Task: estimate the RPBE ΔSCF on r2SCAN+rVV10 geometries result for a surface Ti atom (bonded to 8 Si, and to Cl of the adsorbate; 0.1 Å above the adsorbate-free surface's top heavy atom; one of 2 alike) beside intact adsorbed MoOCl4 on pristine C54 TiSi₂(001) (at a coverage of 0.64/nm²) (remark: its lab check passed, but had no case like this; the thin slab distorts; the surface is metastable, as it has a lower form; partly dissociated, with a bond stretched by over 18%; at best metastable, as a reacted form is lower).
Answer: Ti 2p3/2 relative binding energy (substrate line set to zero) 0.58 eV

Q: What does r2SCAN ΔSCF on r2SCAN+rVV10 geometries give for a surface Ti atom (bonded to H and 5 N; 0.1 Å below the adsorbate-free surface's top heavy atom) beside reacted SiH3Cl (split into SiH3 (on N and Ti) and Cl (on Ti)) on bare TiN(100) (coverage 0.86 per nm²) (remark: its lab check passed, but had no case like this; other products may be lower)?
A: The Ti 2p3/2 relative binding energy (substrate line set to zero) is -0.04 eV, the initial-state term of ΔE_B(Ti 2p3/2) relative to the substrate line is -0.02 eV and the core-hole screening contribution to the Ti 2p3/2 BE shift relative to the substrate signal is -0.02 eV.

Task: estimate the r2SCAN ΔSCF on r2SCAN+rVV10 geometries result for a surface Ti atom (bonded to 5 O, and to N of the adsorbate; 1.6 Å below the adsorbate-free surface's top heavy atom) beside intact adsorbed aniline on OH-terminated anatase TiO₂(001) (4.7 terminal OH nm⁻²) (at a coverage of 0.78/nm²) (remark: the real surface's full reconstruction is left out; less sure, as electrons probably drifted into a level that the hole pulls down; less sure for a transition metal in a compound).
Answer: Ti 2p3/2 relative binding energy (substrate line set to zero) -0.25 eV and core-hole screening contribution to the Ti 2p3/2 BE shift relative to the substrate signal -0.01 eV